crystal & space group & system & functional & remark & result \\
\hline
hexagonal La2O3 & P-3m1 & Zn on La's site, charge -2, spin 1/2, about Cs symmetry, nucleus: La with 7 O at 2.34 to 2.76 Å, 6.16 Å from the atom with the most spin & PBEsol on HSE06 geometries & this charge is never the stable one; the isotropic part lacks core polarization & ¹³⁹La isotropic hyperfine coupling constant 33.7 MHz; anisotropic HF constant b of ¹³⁹La (defined by A∥ = a + 2b) 0.18 MHz \\
product adduct in the gas-phase ligand-exchange reaction of WH$_{2}$F$_{4}$ with SiH$_{4}$ to give WH$_{3}$F$_{3}$ and SiH$_{3}$F & - & spin multiplicity 1 & ωB97X-D3(BJ) & - & interatomic distance R(W-F) for the bond cleaved during the reaction 2.37 Å; W-F Mayer bond order (bond broken by the reaction) 0.14; interatomic distance R(Si-H) for the bond cleaved during the reaction 4.28 Å; Si-H Mayer bond order (bond broken by the reaction) 0.00; d(W–H) for the bond formed by the reaction 1.70 Å; Mayer bond index of the W-H bond that the reaction creates 0.86 \\
an O vacancy with added H and F near the interface of amorphous HfO2 on amorphous SiO2 & - & 0.3 Å into the amorphous HfO2 from interface 1 & HSE06 & one site in one model; a metastable level; this method missed its lab check & +1/0 CTL referenced to the VBM of amorphous HfO$_{2}$ 1.27 eV; -1/-2 CTL referenced to the VBM of amorphous HfO$_{2}$ 4.12 eV \\
HCO_ad on the rhodium (111) facet already bearing Cp ligands at a surface density of 1.3 nm⁻² & - & slab cell with a surface area of 1.57 nm² & r2SCAN+rVV10//rev-vdW-DF2 & the same calculation in rev-vdW-DF2 missed its lab check on clean surfaces; the slab's lower magnetic state isn't used & ΔE$_{form}$ with CH$_{4}$, H$_{2}$O and H$_{2}$ gases as the energy reference 1.20 eV \\
gaseous IrOBr & - & name: bromooxoiridium & G0W0@ωB97X-D3(BJ)//ωB97X-D3(BJ) & not checked against measurements & electron binding energy of occupied level 7, numbered downward from the highest with degenerate levels taken together 25.0 eV; electron binding energy of occupied level 8, numbered downward from the highest with degenerate levels taken together 30.2 eV \\
bare β-Si$_{3}$N$_{4}$ (0001) surface & - & C atom (in C2H6N; bonded to 3 H and N; 1.7 Å above the adsorbate-free surface's top heavy atom) of reacted Ti(NMe2)4 (split into C6H18N3Ti (on N and Si) and C2H6N (on Si)), adsorbed at a surface density of 0.67 × 10¹⁴ per cm² & r2SCAN on r2SCAN+rVV10 geometries & the surface is metastable, as it has a lower form; other products may be lower & Bader atomic charge q(C) in the electronic ground state 0.33 e; QTAIM charge of C in the presence of the core hole, including the hole's charge -0.78 e; adsorbate Bader electron gain in the core-hole state (overstates charge transfer) 0.15 \\
the gas-phase protolysis Rh(hfac)(CO)2 + (CH3)3CNH2 → Rh((CH3)3CNH)(CO)2 + Hhfac & - & Hhfac: hexafluoroacetylacetone (enol), hfac: hexafluoroacetylacetonate & ωB97M-V//ωB97X-D3(BJ) & this method missed its lab check on transition metals' reaction enthalpies & 298 K reaction enthalpy 160.9 kJ mol⁻¹; reaction Gibbs energy Δ$_{r}$G at 100 °C and 1 bar 150.3 kJ mol⁻¹; reaction Gibbs energy Δ$_{r}$G at 200 °C and 1 bar 147.8 kJ mol⁻¹; reaction Gibbs energy Δ$_{r}$G at 300 °C and 1 bar 145.4 kJ mol⁻¹; reaction Gibbs energy Δ$_{r}$G at 400 °C and 1 bar 143.0 kJ mol⁻¹ \\
alpha-Al2O3 & R-3c & Ca on Al's site next to Y on Al's site, charge 0, spin 1/2, about C1 symmetry, nucleus: Ca with 6 O at 2.04 to 2.47 Å, part of the defect, 2.47 Å from the atom with the most spin & HSE06 & - & quadrupole coupling constant e²qQ/h of ⁴³Ca -6.02 MHz; EFG asymmetry parameter η 0.41; Voronoi spin population of the atom -0.002 electrons; l = 0 projected spin population in the atom's PAW sphere -0.002 electrons; integrated p spin density inside the atomic PAW sphere 0.001 electrons; N$_{d}$↑ − N$_{d}$↓ in the atom's PAW sphere -0.003 electrons \\
a Si dangling bond (backed by two Si and one O) with Sb in place of the Si near the interface of Al2O3 on Si(001) & - & 0.6 Å into the Si from interface 2, the lower (001) face of Si against Al2O3 & r²SCAN & one site in one model; not checked against measurements & passivation reaction energy (negative if exothermic) exchanging atoms with rhombohedral Sb and Si (Fermi level at mid-gap of Si) -0.69 eV \\
amorphous oxide with a metal composition of In:Ga:Zn = 2:1:2 & - & O atom (bonded to 2 In, 1 Ga and 1 Zn at 1.82 to 2.53 Å), defect-free, melt-quenched sample 5 & r2SCAN with semicore states & such values missed their lab check; a learned potential made the glass & ¹⁷O quadrupole coupling constant (C_Q) 2.84 MHz \\
α-cristobalite SiO2(101) with 4.9 single silanols per nm² & - & band of the Si-O stretch of OH bonded to Hf and Si (one mode per cell) at the reacting site before the step O-HfBr3* + NH3 → O-HfBr2(NH2)* + HBr (earlier: HfBr4 binds at O-H and loses Br as HBr), 1.6 nm² cell & rev-vdW-DF2 & not checked against measurements; less sure, as it couples to atoms that were held & per-cell infrared absorption intensity for light polarized normal to the surface 44 km/mol \\
F-terminated m-HfO$_{2}$(-111) (18.3 F nm⁻²) & - & reaction Hf* + 4 F* + 2 N2H4(g) → Hf vacancy + HfF4(N2H4)2(g) at a top Hf atom (originally bonded to 6 F; already out on the surface, 6.3 Å from its lattice site), restructured surface, 1.31 nm² supercell & HSE06-D3(BJ)//r2SCAN+rVV10 & not checked against measurements; the surface has many rebuilt forms, and lower ones may exist; the surface is metastable, as it has a lower form & overall reaction energy, normalised to the number of atoms removed 0.31 eV \\
Pb_1 on monolayer MoTe$_{2}$ & - & - & r2SCAN+rVV10 & - & shortest distance to an Te atom at the transition state of the lowest-barrier hop 3.06 Å; saddle-point height over the outermost atom of the clean surface, lowest-energy hopping path 2.51 Å; net atomic charge from Bader analysis at the saddle of the easiest hop 0.34 e; magnitude of the Hirshfeld atomic spin population N↑ − N↓ of the adatom at the easiest hop's saddle point 1.01 μ_B \\
amorphous Ga-Zn oxide (Ga:Zn = 5:1) & - & O atom (bonded to 3 Ga; 2.77 Å from the defect) at interstitial H (charge -1; as H on metal; nearest metals Ga at 1.6 Å, Zn at 1.9 Å, Ga at 3.0 Å, Ga at 3.2 Å and Ga at 3.2 Å) & r²SCAN & such values missed their lab check; a learned potential made the glass; usually not the lowest form at this charge & ¹⁷O quadrupole coupling constant (C_Q) 4.45 MHz; EFG asymmetry parameter η 0.41 \\
Cl/Cu(110) at a coverage of 11.2 atoms/nm² & - & recoil ejection of Cl from the surface, PKA: outermost Cl with 2 Cl–Cu bonds to the surface, E$_{PKA}$ = 4.817 eV, direction: outward normal, cell: 0.72 nm², temperature: 0 K, one trajectory & r2SCAN molecular dynamics & - & vertical rise Δz of Cl at 103.72 fs 3.53 Å \\
antipolar Pbca ZrO$_{2}$ (001) slab in vacuum (6 cation layers) & - & bare slab with 2 Y replacing Zr in the second cation layer and 1 oxygen vacancy per 53 Å² in-plane cell, indices in the 10.1 × 5.3 × 5.1 Å basis & r2SCAN+rVV10 & not checked against measurements & dopant-induced mean bond-vector change of cation layer 1 (layers counted from the face near the dopants) 0.95 Å; dopant-induced mean bond-vector change of cation layer 2 (layers counted from the face near the dopants) 0.89 Å; dopant-induced mean bond-vector change of cation layer 3 (layers counted from the face near the dopants) 0.37 Å; dopant-induced mean bond-vector change of cation layer 4 (layers counted from the face near the dopants) 0.06 Å; dopant-induced mean bond-vector change of cation layer 5 (layers counted from the face near the dopants) 0.03 Å; dopant-induced mean bond-vector change of cation layer 6 (layers counted from the face near the dopants) 0.02 Å \\
the gas-phase ligand exchange Ga(CH3)2F + Al(CH3)3 → Ga(CH3)3 + Al(CH3)2F & - & - & ωB97X-D3(BJ) & - & bond length r(Ga–F) (reactant 1, reacting bond) 1.78 Å; Ga-F Mayer BO (reacting bond, reactant 1) 0.93; q$_{Hirshfeld}$(Ga) in the first reactant 0.59 e; second reactant's reacting Al–C bond length 1.96 Å; Al–C Mayer bond order in the second reactant (reacting bond) 1.05; q(Al) (Hirshfeld, second reactant) 0.59 e \\
amorphous In-Ga-O with In:Ga = 3:1 & - & In atom (bonded to 5 O; 3.86 Å from the defect) at an O vacancy (charge 0; the missing O was bonded to 2 In and 2 Ga; nearest metals Ga at 1.5 Å, Ga at 1.7 Å, In at 2.5 Å, In at 2.7 Å and In at 3.6 Å) & LAK on r2SCAN geometries & such values missed their lab check, which had only other elements; a learned potential made the glass & ¹¹⁵In C_Q 231 MHz \\
gas-phase abstraction Sc(MeCp)3 + CH3 → Sc(cyclo[C(CH2)CHCHCHCH])(MeCp)2 + CH4 & - & - & transition-state theory with Eckart tunneling on ωB97M-V//ωB97X-D3(BJ) & not checked against measurements & log10 of the high-pressure-limit rate constant (cm³ molecule⁻¹ s⁻¹) at 100 °C -18.1; log10 of the high-pressure-limit rate constant (cm³ molecule⁻¹ s⁻¹) at 200 °C -17.2; log10 of the high-pressure-limit rate constant (cm³ molecule⁻¹ s⁻¹) at 300 °C -16.6; log10 of the high-pressure-limit rate constant (cm³ molecule⁻¹ s⁻¹) at 400 °C -16.0 \\
CoCp2 adsorbed on Si(111), with one CH3 on each top Si atom & - & coverage 0.87 × 10¹⁴ cm⁻², molecular state & RPBE-D3//r2SCAN+rVV10 & not checked against measurements & E$_{ads}$ (negative for stable adsorption) -0.36 eV \\
interstitial O near the SiO$_{2}$/Al$_{0.25}$Ga$_{0.75}$N interfaces on both polar faces & - & 0.5 Å into the amorphous SiO2 from interface 2, the N face, (000-1), of Al0.25Ga0.75N against SiO2, bonded to 2 Si at charge 0, bonded to 1 Ga + 1 Si at charge -2 & TASK & one site in one model; shallow levels aren't counted; the defect moves or rebonds away from this site; its depth differs with its charge & preferred charge state in the p-type limit (Fermi level at the Al$_{0.25}$Ga$_{0.75}$N VBM) 0.00 e; q (E$_{F}$ at Al$_{0.25}$Ga$_{0.75}$N CBM) -2 e \\
cubic Y2O3 & Ia-3 & Al on Y's site next to a vacancy of O, charge +2, C1 symmetry, local vibrational mode: the 2nd highest of 3, mostly of atoms other than the defect's Al & r²SCAN & its lab check passed, but had no case like this; the structure may be metastable in r2SCAN; may lie within the host's longitudinal optical band & harmonic wavenumber shift Δν for ¹⁸O-for-¹⁶O substitution at one oxygen atom 1.83 Å from the defect's aluminum -14.9 cm⁻¹ \\
p(2×2) asymmetric-dimer phase of clean Si$_{0.5}$Ge$_{0.5}$(100) & - & N atom (bonded to 2 C and Hf, and to Si of the surface) of intact adsorbed HfCp(NMe2)3, adsorbed at a surface density of 0.82 × 10¹⁴ per cm² & PBEsol ΔSCF on r2SCAN+rVV10 geometries & not checked against measurements; one random arrangement of the alloy; partly dissociated, with a bond stretched by over 18%; at best metastable, as a reacted form is lower & core-level N 1s binding-energy shift relative to N bonded to 2 C and Hf in gaseous HfCp(NMe2)3, a mean over 3 such atoms 1.03 eV \\
oxygen vacancy near the GeO$_{2}$/Ge(111) interface & - & 0.6 Å from interface 1 in a-GeO$_{2}$, coordinated by 2 Ge & TASK & one site in one model; shallow levels aren't counted & charge state stable for all Fermi levels in the Ge band gap 0.00 e \\
formation of [Ge(C$_{9}$H$_{6}$NO)(OH)$_{3}$] and H$_{2}$O from [Ge(OH)$_{4}$] and C$_{9}$H$_{7}$NO in aqueous solution & - & ligand, in any protonation state: 8-hydroxyquinolinate & r2SCAN-D4/SMD//B3LYP-D4 with no outer waters & not checked against measurements, and ωB97M-V/SMD's mean absolute error on binding constants is 9.3 log units & log10(K$_{eq}$) at T = 25 °C 2.2 \\
hexagonal GaN & - & germanium on the gallium site next to a nitrogen vacancy, spin magnetic moments of 1 and 0 μB in charge states +1 and 0, respectively & DD-r2SCAN & - & offset ΔQ of the potential energy curve minima for charge states +1 and 0 2.11 amu^½ Å; max. atomic displacement, +1/0 0.12 Å \\
CH$_{3}$CH(CH$_{3}$)NCHCH$_{3}$* → CH$_{3}$CH(CH$_{3}$)NCCH$_{3}$* + H* on η2-CuAl(001) (Al/Cu-terminated, axis convention b < c < a) & - & - & RPBE//rev-vdW-DF2 & not checked against measurements & energy of reaction with all species adsorbed separately -0.07 eV \\
sinoite (Si$_{2}$N$_{2}$O) & - & nickel on the silicon site, charge +1, spin 5/2, about C1 symmetry, nucleus: O with 1 Si at 1.61 Å and 1 Ni at 1.75 Å, 1.75 Å from the atom with the most spin & r2SCAN on HSE06 geometries & - & nuclear quadrupole coupling constant of ¹⁷O -3.10 MHz; Voronoi spin population of the atom 0.293 electrons \\
wurtzite AlN & P6$_{3}$mc, hexagonal & silicon on the aluminum site next to a nitrogen vacancy, charge -1, spin 1/2, about Cs symmetry, nucleus: Si with 3 N at 1.83 to 1.87 Å, part of the defect, 2.78 Å from the atom with the most spin & PBEsol on HSE06 geometries & - & Voronoi spin population of the atom 0.081 electrons \\
monoclinic HfO$_{2}$ & P2$_{1}$/c, monoclinic & sulfur on the oxygen site next to yttrium on the hafnium site, defect charge +1, O site with CN = 3, host d(O–Hf) = 2.04–2.14 Å & r²SCAN & such values missed their lab check & initial-state ΔBE(O 1s) vs. defect-free crystal (single atom at r = 1.8 Å from defect center) 2.21 eV; initial-state O 1s BE shift vs. pristine bulk (one atom at 2.3 Å from the defect center, lower-valued of 2 distinct environments there) 0.08 eV; initial-state chemical shift of the oxygen 1s binding energy, referenced to the perfect lattice, for the atom with the higher value of 2 distinct kinds lying 2.3 Å from the centre of the defect 0.20 eV; initial-state ΔBE(O 1s) vs. defect-free crystal (single atom at r = 3.0 Å from defect center) 0.17 eV; initial-state O 1s BE shift vs. pristine bulk (one atom at 3.2 Å from the defect center, lower-valued of 2 distinct environments there) 0.01 eV; initial-state chemical shift of the oxygen 1s binding energy, referenced to the perfect lattice, for the atom with the higher value of 2 distinct kinds lying 3.2 Å from the centre of the defect 0.34 eV \\
individual W ad-atom on W(110) whose topmost layer has one in four atoms replaced by Au & - & - & r2SCAN+rVV10 & not checked against measurements; the added element's arrangement is assumed & hopping barrier along the easiest diffusion direction 1.743 eV \\
lone Mn adatom at a step of Ni(100) whose edge runs along a close-packed row & - & - & transition-state theory on RPBE & the same calculation in r2SCAN+rVV10 missed its lab check on barriers; the prefactor is assumed, and may be tenfold off & exchange rate per path for step descent at 25 °C 0.063 s⁻¹; exchange rate per path for step descent at 100 °C 36 s⁻¹; exchange rate per path for step descent at 250 °C 49000 s⁻¹; exchange rate per path for step descent at 400 °C 2.7e+06 s⁻¹ \\